Simulation summary

ScTlSe2 (space group R-3m), temperature: 900, bands: hse06, carriers: electrons, doping: 19
functional: strained cells' stresses (r2SCAN)
AMSET input longitudinal modulus: 86 GPa

SnCaNaCl5 (space group Cm)
functional: HSE06 hybrid DFT
computed minimum direct band gap: 3.17 eV
computed E_g^SOC: 3.09 eV